Simulation summary

Task: estimate the LAK with a full core hole on r2SCAN geometries result for the mean spectrum of 8 random O atoms in InGaZnO4 (amorphous) (defect-free, melt-quenched sample 6, broadened by 1 eV, energy scale aligned to the experimental peak of ZnO) (remark: not checked against measurements; a learned potential made the glass).
Answer: cross-section at the top of the only O K-edge NEXAFS peak 1.01 Mb

Task: estimate the r2SCAN with a full core hole result for an O atom (neighbours Ga at 1.84 Å (which has 4 O), Ga at 1.87 Å (5 O), Zn at 1.92 Å (4 O)) in non-crystalline In–Ga–Zn oxide with [In]:[Ga]:[Zn] = 1:3:6 (defect-free, melt-quenched sample 4, broadened by 1 eV, energy scale aligned to the experimental peak of ZnO) (remark: not checked against measurements; a learned potential made the glass).
Answer: O K-edge absorption intensity at the top of peak 1 of 2 (as a cross section) 1.17 Mb and O K-edge XAS peak cross-section (peak 2 of 2) 0.36 Mb

Task: estimate the r2SCAN with a full core hole result for an O atom (neighbours In at 2.05 Å (which has 4 O), In at 2.25 Å (6 O), In at 2.27 Å (6 O), Zn at 2.28 Å (4 O); 1.96 Å from the defect) at an O vacancy (charge +2; the missing O was bonded to 1 In and 3 Zn; nearest metals Zn at 1.9 Å, Zn at 2.1 Å, In at 2.2 Å, Zn at 2.5 Å and Zn at 3.6 Å) in non-crystalline In–Ga–Zn oxide with [In]:[Ga]:[Zn] = 1:1:4 (broadening of 1 eV, energy axis shifted so the ZnO peak matches experiment) (remark: not checked against measurements; a learned potential made the glass).
Answer: O K-edge absorption intensity at the top of peak 1 of 2 (as a cross section) 1.02 Mb and O K-edge XAS peak cross-section (peak 2 of 2) 0.63 Mb

Q: What does r2SCAN with half a core hole give for an O atom (neighbours Ga at 1.95 Å (which has 5 O), In at 2.12 Å (6 O), In at 2.18 Å (6 O), In at 2.18 Å (6 O)) in non-crystalline In–Ga–Zn oxide with [In]:[Ga]:[Zn] = 3:1:1 (defect-free, melt-quenched sample 3, broadened by 1 eV, energy scale aligned to the experimental peak of ZnO) (remark: not checked against measurements; a learned potential made the glass)?
A: The O K-edge absorption intensity at the top of peak 1 of 2 (as a cross section) is 1.22 Mb and the O K-edge XAS peak cross-section (peak 2 of 2) is 1.13 Mb.

Task: estimate the r2SCAN with half a core hole result for an O atom (neighbours In at 2.00 Å (which has 5 O), In at 2.07 Å (5 O), In at 2.10 Å (6 O)) in amorphous oxide of In and Ga in the atomic ratio 3:1 (defect-free, melt-quenched sample 2, broadened by 1 eV, energy scale aligned to the experimental peak of ZnO) (remark: not checked against measurements; a learned potential made the glass).
Answer: O K-edge absorption intensity at the top of peak 1 of 2 (as a cross section) 1.02 Mb and O K-edge XAS peak cross-section (peak 2 of 2) 1.09 Mb

Q: What does LAK with a full core hole on r2SCAN geometries give for an O atom (of a hydroxyl; neighbours Ga at 1.86 Å (which has 4 O), Ga at 1.96 Å (5 O); H at 0.994 Å; 0.99 Å from the defect) at interstitial H (charge +1; as a hydroxyl; nearest metals Ga at 2.4 Å, Ga at 2.5 Å, Ga at 2.6 Å, Ga at 2.7 Å and Ga at 3.2 Å) in amorphous Ga2O3 (1 eV broadening, energy scale calibrated to ZnO's measured peak) (remark: not checked against measurements; a learned potential made the glass)?
A: The O K-edge absorption intensity at the top of peak 1 of 2 (as a cross section) is 1.14 Mb and the O K-edge XAS peak cross-section (peak 2 of 2) is 1.40 Mb.

Q: What does LAK with a full core hole on r2SCAN geometries give for an O atom (of a hydroxyl; neighbours Ga at 1.91 Å (which has 5 O), Zn at 2.08 Å (5 O); H at 0.971 Å; 0.97 Å from the defect) at interstitial H (charge +1; as a hydroxyl; nearest metals Ga at 2.4 Å, Zn at 2.5 Å, Ga at 2.5 Å, Ga at 2.8 Å and In at 2.9 Å) in amorphous In-Ga-Zn oxide (In:Ga:Zn = 2:2:1) (1 eV broadening, energy scale calibrated to ZnO's measured peak) (remark: not checked against measurements; a learned potential made the glass; includes a lasting rearrangement of the glass)?
A: The O K-edge absorption intensity at the top of peak 1 of 2 (as a cross section) is 1.63 Mb and the O K-edge XAS peak cross-section (peak 2 of 2) is 0.69 Mb.

Q: What does r2SCAN with half a core hole give for an O atom (neighbours In at 2.12 Å (which has 6 O), In at 2.13 Å (6 O), In at 2.15 Å (6 O), In at 2.57 Å (5 O)) in amorphous oxide of In and Zn in the atomic ratio 1:1 (defect-free, melt-quenched sample 2, broadened by 1 eV, energy scale aligned to the experimental peak of ZnO) (remark: not checked against measurements; a learned potential made the glass)?
A: The O K-edge absorption intensity at the top of peak 1 of 2 (as a cross section) is 0.97 Mb and the O K-edge XAS peak cross-section (peak 2 of 2) is 1.12 Mb.

Task: estimate the r2SCAN with half a core hole result for an O atom (neighbours In at 2.09 Å (which has 6 O), In at 2.15 Å (5 O), In at 2.17 Å (5 O), In at 2.22 Å (6 O)) in In2O3 (amorphous) (defect-free, melt-quenched sample 4, broadened by 1 eV, energy scale aligned to the experimental peak of ZnO) (remark: not checked against measurements; a learned potential made the glass).
Answer: O K-edge absorption intensity at the top of peak 1 of 4 (as a cross section) 0.79 Mb, O K-edge XAS peak cross-section (peak 2 of 4) 0.84 Mb, O K-edge NEXAFS cross section at the 3rd of 4 maxima 1.06 Mb and cross section at the 4th of 4 maxima in the O K-edge XANES 0.84 Mb

Task: estimate the r2SCAN with half a core hole result for an O atom (neighbours Zn at 1.99 Å (which has 4 O), In at 2.06 Å (4 O), In at 2.18 Å (5 O), In at 2.44 Å (5 O); 2.7 Å from the defect) at an O vacancy (charge 0; the missing O was bonded to 2 In and 1 Zn; nearest metals Zn at 1.6 Å, In at 1.9 Å, In at 2.3 Å, Zn at 2.7 Å and Zn at 3.1 Å) in amorphous oxide of In and Zn in the atomic ratio 1:3 (broadening of 1 eV, energy axis shifted so the ZnO peak matches experiment) (remark: not checked against measurements; a learned potential made the glass; it may ionize in a larger cell).
Answer: O K-edge absorption intensity at the top of peak 1 of 2 (as a cross section) 0.65 Mb and O K-edge XAS peak cross-section (peak 2 of 2) 1.22 Mb

Q: What does r2SCAN with half a core hole give for an O atom (of a hydroxyl; neighbours Zn at 2.00 Å (which has 4 O), In at 2.13 Å (6 O), In at 2.22 Å (6 O); H at 1.026 Å; 1.03 Å from the defect) at interstitial H (charge +1; as a hydroxyl; nearest metals Zn at 2.2 Å, Zn at 2.6 Å, In at 2.6 Å, In at 2.7 Å and In at 2.8 Å) in non-crystalline In–Ga–Zn oxide with [In]:[Ga]:[Zn] = 4:2:3 (broadening of 1 eV, energy axis shifted so the ZnO peak matches experiment) (remark: not checked against measurements; a learned potential made the glass)?
A: The O K-edge absorption intensity at the top of peak 1 of 2 (as a cross section) is 0.75 Mb and the O K-edge XAS peak cross-section (peak 2 of 2) is 1.39 Mb.

Q: What does LAK with a full core hole on r2SCAN geometries give for an O atom (neighbours Ga at 1.91 Å (which has 4 O), Zn at 1.97 Å (5 O), Zn at 2.05 Å (4 O), Zn at 2.10 Å (4 O)) in non-crystalline In–Ga–Zn oxide with [In]:[Ga]:[Zn] = 1:2:1 (defect-free, melt-quenched sample 2, broadened by 1 eV, energy scale aligned to the experimental peak of ZnO) (remark: not checked against measurements; a learned potential made the glass)?
A: The O K-edge absorption intensity at the top of peak 1 of 3 (as a cross section) is 1.13 Mb, the O K-edge XAS peak cross-section (peak 2 of 3) is 0.95 Mb and the O K-edge NEXAFS cross section at the 3rd of 3 maxima is 0.43 Mb.

Task: estimate the r2SCAN with a full core hole result for an O atom (of a hydroxyl; neighbours Zn at 2.01 Å (which has 6 O), In at 2.18 Å (5 O), In at 2.36 Å (6 O); H at 0.967 Å; 0.97 Å from the defect) at interstitial H (charge +1; as a hydroxyl; nearest metals Zn at 2.4 Å, In at 2.5 Å, Ga at 2.6 Å, Ga at 2.9 Å and In at 2.9 Å) in non-crystalline In–Ga–Zn oxide with [In]:[Ga]:[Zn] = 3:1:2 (broadening of 1 eV, energy axis shifted so the ZnO peak matches experiment) (remark: not checked against measurements; a learned potential made the glass; includes a lasting rearrangement of the glass).
Answer: O K-edge absorption intensity at the top of peak 1 of 2 (as a cross section) 1.13 Mb and O K-edge XAS peak cross-section (peak 2 of 2) 0.93 Mb

Q: What does LAK with a full core hole on r2SCAN geometries give for an O atom (neighbours In at 2.10 Å (which has 5 O), In at 2.10 Å (5 O), In at 2.19 Å (6 O)) in non-crystalline In–Ga–Zn oxide with [In]:[Ga]:[Zn] = 10:1:1 (defect-free, melt-quenched sample 2, broadened by 1 eV, energy scale aligned to the experimental peak of ZnO) (remark: not checked against measurements; a learned potential made the glass)?
A: The O K-edge absorption intensity at the top of peak 1 of 4 (as a cross section) is 0.82 Mb, the O K-edge XAS peak cross-section (peak 2 of 4) is 0.74 Mb, the O K-edge NEXAFS cross section at the 3rd of 4 maxima is 0.90 Mb and the cross section at the 4th of 4 maxima in the O K-edge XANES is 0.30 Mb.

Task: estimate the r2SCAN with a full core hole result for an O atom (neighbours Ga at 1.88 Å (which has 5 O), Ga at 1.89 Å (4 O), In at 2.17 Å (5 O)) in amorphous oxide of In and Ga in the atomic ratio 1:1 (defect-free, melt-quenched sample 1, broadened by 1 eV, energy scale aligned to the experimental peak of ZnO) (remark: not checked against measurements; a learned potential made the glass).
Answer: O K-edge absorption intensity at the top of peak 1 of 4 (as a cross section) 1.11 Mb, O K-edge XAS peak cross-section (peak 2 of 4) 0.80 Mb, O K-edge NEXAFS cross section at the 3rd of 4 maxima 0.49 Mb and cross section at the 4th of 4 maxima in the O K-edge XANES 0.44 Mb

Task: estimate the r2SCAN with a full core hole result for an O atom (neighbours Zn at 1.96 Å (which has 4 O), Zn at 1.99 Å (4 O), In at 2.05 Å (5 O); 3.53 Å from the defect) at an O vacancy (charge 0; the missing O was bonded to 2 In and 1 Ga; nearest metals Ga at 1.5 Å, In at 1.8 Å, Zn at 3.2 Å, In at 3.3 Å and Zn at 3.4 Å) in non-crystalline In–Ga–Zn oxide with [In]:[Ga]:[Zn] = 5:1:6 (broadening of 1 eV, energy axis shifted so the ZnO peak matches experiment) (remark: not checked against measurements; a learned potential made the glass; includes a lasting rearrangement of the glass).
Answer: O K-edge absorption intensity at the top of peak 1 of 4 (as a cross section) 0.94 Mb, O K-edge XAS peak cross-section (peak 2 of 4) 0.81 Mb, O K-edge NEXAFS cross section at the 3rd of 4 maxima 0.52 Mb and cross section at the 4th of 4 maxima in the O K-edge XANES 0.47 Mb

Task: estimate the r2SCAN with half a core hole result for an O atom (neighbours Zn at 2.07 Å (which has 4 O), In at 2.13 Å (5 O), In at 2.17 Å (6 O), In at 2.18 Å (6 O)) in non-crystalline In–Ga–Zn oxide with [In]:[Ga]:[Zn] = 5:1:3 (defect-free, melt-quenched sample 4, broadened by 1 eV, energy scale aligned to the experimental peak of ZnO) (remark: not checked against measurements; a learned potential made the glass).
Answer: O K-edge absorption intensity at the top of peak 1 of 4 (as a cross section) 0.91 Mb, O K-edge XAS peak cross-section (peak 2 of 4) 0.97 Mb, O K-edge NEXAFS cross section at the 3rd of 4 maxima 0.88 Mb and cross section at the 4th of 4 maxima in the O K-edge XANES 0.86 Mb

Q: What does r2SCAN with half a core hole give for an O atom (neighbours Ga at 1.91 Å (which has 4 O), Ga at 1.94 Å (4 O), Zn at 2.16 Å (4 O), In at 2.31 Å (5 O)) in amorphous In-Ga-Zn oxide (In:Ga:Zn = 2:1:1) (defect-free, quenched sample 1, 1 eV broadening, energy scale calibrated to ZnO's measured peak) (remark: not checked against measurements; a learned potential made the glass)?
A: The O K-edge absorption intensity at the top of peak 1 of 2 (as a cross section) is 0.98 Mb and the O K-edge XAS peak cross-section (peak 2 of 2) is 1.16 Mb.

Q: What does r2SCAN with a full core hole give for an O atom (of a hydroxyl; neighbours Zn at 1.98 Å (which has 4 O), In at 2.19 Å (5 O), In at 2.53 Å (6 O); H at 0.970 Å; 0.97 Å from the defect) at interstitial H (charge +1; as a hydroxyl; nearest metals Zn at 2.3 Å, In at 2.6 Å, In at 2.8 Å, Ga at 2.8 Å and Zn at 3.3 Å) in amorphous In-Ga-Zn oxide (In:Ga:Zn = 1:1:2) (1 eV broadening, energy scale calibrated to ZnO's measured peak) (remark: not checked against measurements; a learned potential made the glass)?
A: The O K-edge absorption intensity at the top of peak 1 of 3 (as a cross section) is 1.60 Mb, the O K-edge XAS peak cross-section (peak 2 of 3) is 0.78 Mb and the O K-edge NEXAFS cross section at the 3rd of 3 maxima is 0.51 Mb.

Task: estimate the r2SCAN with half a core hole result for an O atom (neighbours Ga at 1.96 Å (which has 4 O), Zn at 2.01 Å (4 O), In at 2.05 Å (4 O); 1.81 Å from the defect) at an O vacancy (charge +2; the missing O was bonded to 3 In and 1 Ga; nearest metals Ga at 1.6 Å, In at 2.1 Å, In at 2.5 Å, In at 2.8 Å and In at 3.3 Å) in amorphous In-Ga-Zn oxide (In:Ga:Zn = 4:1:1) (1 eV broadening, energy scale calibrated to ZnO's measured peak) (remark: not checked against measurements; a learned potential made the glass).
Answer: O K-edge absorption intensity at the top of peak 1 of 4 (as a cross section) 1.06 Mb, O K-edge XAS peak cross-section (peak 2 of 4) 0.78 Mb, O K-edge NEXAFS cross section at the 3rd of 4 maxima 0.56 Mb and cross section at the 4th of 4 maxima in the O K-edge XANES 0.63 Mb